Formula & Symmetry & Case & lab value & Method & Remark & Calculated electronic band gap [eV] \\
\hline
Ca3BAsO3 & P63/mmc & - & - & SOGGA & - & 2.16 \\
Sn5SSe2Te2 & R3m & - & - & LAK & doubtful: the cells may differ in a second way, such as a distortion that only some of them made, so their differences needn't come from the stated change & 0.27 \\
NaSbO$_{2}$ & No. 15 & - & - & HSE06 & - & 2.50 \\
tin iodide SnI$_{2}$ & No. 156 & shear strain of +2.25% between the [0001] and [1$\bar{1}$00] directions & unstrained SnI2 (C2/m): band gap = 2.4 eV & HSE06 & - & 2.33 \\
BaSr$_{3}$Al$_{8}$ intermetallic & No. 156 & - & - & HISS+SOC & - & 0.00 \\
lanthanum osmium boride LaOs$_{2}$B$_{2}$ & No. 70 & - & - & r2SCAN+rVV10 & - & 0.00 \\
In3PAsSb & Imm2 & - & - & r2SCAN50 & - & 2.48 \\
vanadium gallium germanide V$_{4}$GaGe & No. 123 & ε$_{biax}$ = +2% in the (001) plane, all other strains zero & - & WC & - & 0.00 \\